Calculated properties

Calculations on the gas-phase dissociative electron attachment e⁻ + SiH2(NHtBu) → SiH2⁻ + NHtBu with CCSD(T)//ωB97X-D3(BJ) (remark: not checked against measurements) yield an Eth (thermochemical, 0 K) of 2.14 eV.

With CCSD(T)//ωB97X-D3(BJ), we obtain for the gas-phase dissociative ionization e⁻ + Ge(O)Me → GeMe + O⁺ + 2 e⁻ (remark: not checked against measurements) an Eth (thermochemical, 0 K) of 18.19 eV.

Calculations on a C atom (in C3H5O2; bonded to 2 H and 2 C) of reacted EtCOOH (split into C3H5O2 (on Ta) and H (on Ta)) on distorted cubic TaN(100) without adsorbates (adsorption density 0.65 nm⁻²) with PBEsol ΔSCF on r2SCAN+rVV10 geometries (remark: not checked against measurements; the thin slab distorts; the surface is metastable, as it has a lower form; the slab is probably too thin, so it may be 0.4 eV off; other products may be lower; the hole is probably overscreened in this small cell) yield a core-level C 1s binding-energy shift (relative to C bonded to 2 H and 2 C in gaseous EtCOOH, after adding the adsorbate-free surface's work function) of -1.71 eV.

Calculations on H2 adsorbed on amorphous SiO2 with 4.1 OH per nm², carrying the product of O-H* + MoCp2H2 → O-MoH(C5H5)2* + H2 (1.45 nm² cell) with transition-state theory on optB88-vdW//r2SCAN+rVV10 (remark: not checked against measurements; one patch of a glass that a learned potential made; the precursor's own reaction is doubtful; the slab has a lower form) yield an Arrhenius activation energy Ea,des for desorption of the intact molecule, T = 250 °C of 0.07 eV, a log10 k_des (k_des in s⁻¹) for desorption of the intact molecule at 150 °C of 12.3, a log10 k_des (k_des in s⁻¹) for desorption of the intact molecule at 250 °C of 12.5, a log10 k_des (k_des in s⁻¹) for desorption of the intact molecule at 350 °C of 12.6 and a log10 k_des (k_des in s⁻¹) for desorption of the intact molecule at 450 °C of 12.6.

With rev-vdW-DF2, we obtain for CHOH on EtCp-precovered Ru(0001) (1.9 EtCp/nm²) (slab cell with a surface area of 1.59 nm²) (remark: this method missed its lab check on clean surfaces; an adsorbed state may be short-lived; the clean surface's cell may differ in width) a change in adsorbate binding energy from the clean surface (positive = weakened, negative = strengthened) of 0.10 eV.

With rev-vdW-DF2//r2SCAN+rVV10, we obtain for the etch step (*Si)Si(OH)3 + H2O(g) → *SiH + Si(OH)4(g) (H2O breaking the last Si-Si back bond) on (111) surface of silicon with one H atop every top-layer Si atom (1.15 nm² slab cell) (remark: r2SCAN+rVV10 missed its lab check on barriers; the reference surface relaxed to a lower form) a barrier height measured from the adsorbed state of 1.39 eV, a transition state energy with respect to the separated reactants of 0.93 eV and an Ea,rev (from the adsorbed products) of 1.91 eV.

Calculations on the reaction Cl* + H* → HCl(g) (recombinative desorption) at the two atoms of one dimer (Si-Cl and Si-H) on Si(001) 2×1 surface, H-terminated away from the reaction site, with one C atom in the nearest top-layer site of the same kind not bonded to the reaction site (in-plane supercell area 2.36 nm²) with r2SCAN+rVV10 (remark: this method missed its lab check on barriers; the saddle may be that of another motion) yield an activation energy of 2.78 eV, an activation energy of the reverse reaction starting from the adsorbed products of 0.00 eV and an overall reaction barrier, maximum energy rise from any state to a subsequent state, including product desorption of 3.03 eV.

Calculations on beta-Ga2O3 (C2/m) containing 1.6×10²¹ lanthanum atoms per cubic centimeter in place of 4.17% of its gallium atoms (charge-neutral periodic doping, site bonded to 6 oxygen atoms, cell fixed to the undoped r2SCAN lattice, dopant site symmetry m, no spin-orbit interaction) with LAK on r2SCAN geometries (remark: not checked against measurements) yield a shift of the valence band maximum on doping, referenced to the host atomic cores of -0.009 eV, a retained spectral weight at the valence band maximum (VBM) of 83 %, a La contribution to the valence band maximum of 0.6 %, a doping-induced conduction band edge shift (aligned at the host cores) of 0.176 eV, an unfolded weight at the conduction band edge Ec of 90 % and an atom-projected weight of La at the conduction band edge EC of 0.4 %.

Calculations on the gas-phase TaBr5···AlH(CH3)2 adduct formed prior to ligand exchange to TaHBr4 and Al(CH3)2Br (S = 0) with r2SCAN-D4//ωB97X-D3(BJ) (remark: not checked against measurements) yield an enthalpy relative to the separated reactants at 298 K of -63.4 kJ/mol.

Calculations on an O atom (bonded to 3 In and 1 Ga; 3.01 Å from the defect) at an O vacancy holding one H (charge +1; as H on metal; the missing O was bonded to 4 In; nearest metals In at 2.2 Å, In at 2.3 Å, In at 2.5 Å, In at 2.5 Å and Ga at 3.5 Å) in a-InGaZnO4 (low density, 5.53 g/cc) with r²SCAN (remark: not checked against measurements; a learned potential made the glass; without the cell's charged background, about 0.2 eV higher per unit of positive charge; with the core hole its sign may differ) yield an initial-state oxygen 1s core-electron binding energy minus its mean value in the film without defects of -0.09 eV and an O 1s BE shift (initial state only, same atom, defective minus pristine) of 0.07 eV.

With r2SCAN ΔSCF, we obtain for an O atom (bonded to 2 Ti at 2.12 to 2.32 Å and 2 Zr at 2.13 to 2.17 Å; 2.9 Å from the defect's centre; 1.6 Å into the orthorhombic Hf0.5Zr0.5O2 from the electrode's outer plane that the polarization points towards) at Al on Ti's site (in the electrode's outer plane that the polarization points towards) in a stack of TiN(111)/orthorhombic Hf0.5Zr0.5O2/TiN(111) stack (remark: atoms' shifts narrowly missed their lab check; one small model of the interface; includes a wider rearrangement of the stack; atoms move off their sites; the stack's own moments are left out; the oxide's binding energies are probably too high) an O 1s BE (vs. EF, calibrated to one measured line) of 530.97 eV.

Calculations on Y on Ge's site in diamond-cubic Ge (Fd-3m) (charge -1, Y relaxed off the site, no free-carrier scattering, 1e20 defects/cm³) with r2SCAN + T-matrix and Boltzmann transport (remark: this method missed its lab check on dopants that give free carriers; rough, as an atom is too loosely held to be harmonic) yield an avg. phonon-defect relaxation rate 1/τ_def (f = 0.5 THz) of 0.44 ns⁻¹, an avg. phonon-defect relaxation rate 1/τ_def (f = 1 THz) of 300 ns⁻¹, an avg. phonon-defect relaxation rate 1/τ_def (f = 1.5 THz) of 42 ns⁻¹, an avg. phonon-defect relaxation rate 1/τ_def (f = 2 THz) of 130 ns⁻¹, an avg. phonon-defect relaxation rate 1/τ_def (f = 3 THz) of 110 ns⁻¹ and an avg. phonon-defect relaxation rate 1/τ_def (f = 4 THz) of 79 ns⁻¹.

With PBEsol ΔSCF on r2SCAN+rVV10 geometries, we obtain for a C atom (in C6H6Mo; bonded to H, 2 C and Mo; one of 6 alike) of reacted Mo(C6H6)2 (split into C6H6Mo (on Mo and O) and C6H6 (with no bond to the surface)) on Mo(110), with half a layer of O in threefold hollows (2×1) (coverage 0.89 per nm²) (remark: not checked against measurements; other products may be lower) a core-level C 1s binding-energy shift (relative to C bonded to H, 2 C and Mo in gaseous Mo(C6H6)2, after adding the adsorbate-free surface's work function) of -0.22 eV.

Calculations on the reaction MoCl5 → MoCl4* + Cl* at a full inhibitor layer of 3-hexyne (bound by hexyne + H* → C6H11*; 2.7 per nm²) on OH-terminated amorphous TiO2 (4.1 OH nm⁻²) (in-plane cell area 1.46 nm²) with rev-vdW-DF2//r2SCAN+rVV10 (remark: not checked against measurements; one patch of a glass that a learned potential made) yield a final-state energy with products adsorbed, relative to reactants at infinite separation of -0.51 eV.

Calculations on a supported Pd_5 cluster on a graphene sheet (lowest-energy isomer identified, without surface reaction) with r2SCAN+rVV10 (remark: this method missed its lab check; this method wrongly makes the bulk metal magnetic) yield an energy per atom relative to the bulk metal of 2.00 eV.

Calculations on the reaction Ti(CH3)I3* + H* → TiI3* + CH4* on Al-terminated Al3Ti(110) with r2SCAN+rVV10//rev-vdW-DF2 (remark: this method puts whole depositions too far uphill; may include the slab's own magnetism) yield a reaction energy E_rxn, non-interacting separate adsorbates of -0.36 eV.

With r2SCAN+SOC + Boltzmann transport, we obtain for δ-Pd2Al3 (P-3m1, trigonal) (remark: the same calculation in r2SCAN missed its lab check) a ρph along the a axis at 673 K of 13.8 μΩ·cm, a ρc(673 K), phonon-limited of 19.7 μΩ·cm and an orientationally averaged phonon-limited resistivity at 673 K of 15.3 μΩ·cm.

Calculations on the aqueous equilibrium [VO2(H2O)4]⁺ + Cl⁻ + H⁺ ⇌ [VOCl(OH)(H2O)3]⁺ + H2O with PBE0-D3(BJ)/SMD//B3LYP-D4 with no outer waters and a literature proton hydration energy (remark: not checked against measurements, and ωB97M-V/SMD's mean absolute error on binding constants is 8.1 log units) yield a decimal logarithm of the equilibrium constant K at 25 °C of 4.7.

With r2SCAN+rVV10, we obtain for benzotriazole adsorbed on OH-terminated amorphous Al2O3 (7.2 OH nm⁻²) (in-plane cell area 1.11 nm²) (remark: not checked against measurements; includes a surface proton's move; one patch of a glass that a learned potential made; the slab has a lower form) an E_ads of the molecule (negative = bound) of -1.57 eV.

With r2SCAN+rVV10, we obtain for a tetragonal KNbO3(001) film (space group P4mm) between two short-circuited LaO-terminated LaNiO3(001) electrodes (17 cation planes with NbO2 outermost, LaNiO3 (Pm-3m perovskite) strained to the film's in-plane cell, sharp-interface monodomain model) (remark: not checked against measurements; carriers spilled into the film in r2SCAN+rVV10, so barriers and fields reflect a pinned band edge, not the interface) a zero-field P⊥ of the film-center structure of 15.4 μC/cm2.

With PBE0-D3(BJ)//ωB97X-D3(BJ), we obtain for the gas-phase dissociation MoO2MeCl → Mo(O)MeCl + O (remark: not checked against measurements) an energy required to break the bond at T = 0 K of 6.20 eV.

With r²SCAN, we obtain for C on Ga's site at the perfect screw dislocation in GaAs (F-43m) (Burgers vector 1/2⟨110⟩, line along ⟨110⟩, core structure: glide set, reconstructed with a double period, one defect per 16.0 Å of line) a nearest-neighbour distance of C in the bulk, charge state +1 of 2.11 Å and a Löwdin partial charge of C in the bulk for the +1 charge state of -0.46 e.

With rev-vdW-DF2, we obtain for the reaction Ni(CH2CHCH2)(Cp)* → Ni(CH2CHCH2)* + (Cp)* on Ni-terminated δ-Ni2Si(100) (axes b < a < c) (remark: this method puts whole depositions too far uphill) a reaction energy E_rxn, non-interacting separate adsorbates of -0.08 eV.

Calculations on the reaction [C5H7O2]* + Hf(OtBu)4 → OtBu* + [C5H7O2]Hf(OtBu)3 (Hf(OtBu)4 = tetrakis(tert-butoxo)hafnium) at a full inhibitor layer of acetylacetone (enol) (bound by Hacac + NH2* → C5H7O2* + NH3; 3.4 per nm²) on amorphous Si3N4 film surface with NH2 and NH site densities of 4.3 and 4.3 nm⁻², respectively (10 Pa gas pressure, 1.16 nm² cell) with transition-state theory on r2SCAN+rVV10 (remark: not checked against measurements; crowded by its periodic images; from a constrained structure, not a true saddle; its edge-sharing tetrahedra may be unusually reactive; one patch of a glass that a learned potential made; the final products' energy is unknown; the slab has a lower form; with estimated vibrations) yield a log10 of the site-normalized net reaction rate in s⁻¹ at 150 °C, with competing channels neglected of -79.8, a log10 of the site-normalized net reaction rate in s⁻¹ at 250 °C, with competing channels neglected of -65.9 and a log10 of the site-normalized net reaction rate in s⁻¹ at 350 °C, with competing channels neglected of -56.4.

Calculations on Fe(CO)3(NH3)(g) dissociating to Fe(CO)3(g) and NH3(g) with r2SCAN-D4//ωB97X-D3(BJ) (remark: not checked against measurements) yield an energy required to break the bond at T = 0 K of 1.34 eV.

With GGA-PBEsol, we obtain for polar orthorhombic (Pca21) Hf0.5Zr0.5O2 with Y on 6.25% of the cation sites, Ge on 3.12% of the cation sites and compensating vacancies on 1.56% of the O sites (stress-free, one quasi-random Zr15Hf14Y2GeO63 cell, uniform polarization reversal with the polar and spacer layers swapping roles) (remark: not checked against measurements) a polarization switching barrier of 38.4 meV per formula unit, a ΔE(reversed − initial), same dopant site occupancy of 20.8 meV per formula unit and a spontaneous polarisation along c, taken as half the switched charge of 46.9 μC/cm2.

With HSE06+rVV10 on r2SCAN+rVV10 geometries, we obtain for one Sr atom on ideal, vacancy-free freestanding monolayer graphene (remark: the same calculation in r2SCAN+rVV10 missed its lab check; may not be converged) an Eb at the lowest-energy site, relative to the free atom (positive = bound) of 1.01 eV and an ETS − E_free atom for penetration through the sheet of 12.81 eV.

Calculations on the removal of one surface atom as NF3(g) on TiN(100) from a bare start, with 2.8 N per nm² substituted, each by 3 F (0.71 nm² slab cell) with rev-vdW-DF2//r2SCAN+rVV10 (remark: not checked against measurements; a rebuilt layer, which a real surface needn't reach; an upper bound) yield an energy of removal at the most favourable site found, using surface ligands where any are needed of 17.45 eV.

With HSE06 on r2SCAN geometries, we obtain for a Ga atom (bonded to 5 O; 3.12 Å from the defect) at an O vacancy (charge +2; the missing O was bonded to 3 In and 1 Ga; nearest metals In at 2.2 Å, Ga at 2.3 Å, In at 2.3 Å, In at 2.8 Å and Ga at 3.1 Å) in a-In-Ga-O (cation ratio In:Ga = 3:1) (remark: such values missed their lab check; a learned potential made the glass) a gallium-71 quadrupolar coupling C_Q of 15.8 MHz.

With PBE0-D3(BJ)//ωB97X-D3(BJ), we obtain for the removal of one hydrogen atom from an isolated SnH2Cl molecule to leave SnHCl (remark: not checked against measurements) an energy required to break the bond at T = 0 K of 1.58 eV.

Calculations on the reaction Mo((CH3)3CN)2(NH2)* → Mo((CH3)3CNH)((CH3)3CN)(NH)* on Mo/N-terminated β-Mo2N(001) with harmonic transition-state theory on optB88-vdW//rev-vdW-DF2 (remark: the same calculation in rev-vdW-DF2 missed its lab check on barriers; the program warned about an electronic state) yield a log10 of the forward rate coefficient in s⁻¹ at 200 °C of 0.4, a log10 of the forward rate coefficient in s⁻¹ at 300 °C of 2.7, a log10 of the forward rate coefficient in s⁻¹ at 400 °C of 4.4 and a log10(k_rev/s⁻¹) at 300 °C of 4.0.

With r²SCAN, we obtain for a F interstitial defect neighboring a Mg atom occupying a Ga lattice site in GaN (gallium nitride) (most favourable atomic arrangement for each defect charge) (remark: not checked against measurements) an algebraically smallest eigenvalue of Pij, the elastic dipole tensor, in the -1 charge state with EF at the valence-band edge (positive if the crystal expands) of 11.6 eV, a median eigenvalue of Pij for q = -1 and EF = Ev (positive = lattice expansion) of 14.1 eV and a maximum principal elastic dipole, charge -1, EF − E_VBM = 0 (positive for expansion) of 19.0 eV.